formula; space group; system; theory; remark; result
InGaTe; P3m1, trigonal; -; DFT-PBEsol; -; "N(E) within ~0.2 eV of E_F 0.334 states/eV per atom; Fermi velocity averaged over the Fermi surface 8.718 10⁵ m/s"
TiMnSb(100) surface; Pnma, orthorhombic; 13.4 Å slab; DFT-PBEsol; doubtful; "N(E) within ~0.2 eV of E_F 0.717 states/eV per atom; near-E_F spin polarization -22.38 %; highest spin magnetic moment among all atomic sites 2.370 Bohr magnetons"
CaTaN2(11-20) surface; R-3m, rhombohedral; 9.4 Å slab; DFT-r2SCAN; -; N(E) within ~0.2 eV of E_F 0.231 states/eV per atom
Ru2AlP; Cmcm; (100) surface, 6.1 Å film; DFT-r2SCAN; doubtful; N(E) within ~0.2 eV of E_F 0.607 states/eV per atom
CaMgNi2In4(010) surface; Amm2, orthorhombic; 10.5 Å slab; r²SCAN+rVV10; doubtful; N(E) within ~0.2 eV of E_F 0.501 states/eV per atom
VW3CN3; P3m1, trigonal; -; DFT-PBEsol; -; "N(E) within ~0.2 eV of E_F 0.429 states/eV per atom; shear modulus (VRH average) 213.5 GPa; modulus of elasticity (Hill average) 540.5 GPa; c11 685.1 GPa; c12 190.5 GPa; c13 234.9 GPa"
Nb3Au2(110) surface; I4/mmm, tetragonal; 4.8 Å slab; r²SCAN+SOC; -; N(E) within ~0.2 eV of E_F 0.769 states/eV per atom
Zr2NbSe6; C2/m, monoclinic; -; rVV10; -; "N(E) within ~0.2 eV of E_F 0.408 states/eV per atom; shear modulus (VRH average) 15.83 GPa; modulus of elasticity (Hill average) 41.46 GPa; Hill-averaged Poisson ratio 0.310"
Sc2PdAg(110) surface; P4/mmm, tetragonal; 9.4 Å slab; DFT (LDA); -; N(E) within ~0.2 eV of E_F 0.937 states/eV per atom
Hf2MnRh(110) surface; Fm-3m, cubic; 11.2 Å slab; EV93; -; "N(E) within ~0.2 eV of E_F 0.641 states/eV per atom; near-E_F spin polarization -35.56 %; highest spin magnetic moment among all atomic sites 2.754 Bohr magnetons"
TaZn8(100) surface; I4/mmm, tetragonal; 12.3 Å slab; WC; -; N(E) within ~0.2 eV of E_F 0.379 states/eV per atom
NbWO4; I41md; (110) surface, 4.9 Å film; DFT-HSE06; -; N(E) within ~0.2 eV of E_F 0.085 states/eV per atom
CoNi2Ga3(101) surface; P4/mmm, tetragonal; 10.7 Å slab; DFT-PBEsol; -; N(E) within ~0.2 eV of E_F 0.572 states/eV per atom
CaY3; P63/mmc, hexagonal; -; r²SCAN-L; -; N(E) within ~0.2 eV of E_F 2.250 states/eV per atom
Ge2Te3; P-31m, trigonal; atomically thin sheet, 2-layer stack; DFT-HSE06; doubtful; N(E) within ~0.2 eV of E_F 0.304 states/eV per atom
MnCoAlB2(010) surface; Amm2, orthorhombic; 7.2 Å slab; DFT-r2SCAN; -; "N(E) within ~0.2 eV of E_F 0.349 states/eV per atom; near-E_F spin polarization -10.56 %; highest spin magnetic moment among all atomic sites 3.482 Bohr magnetons"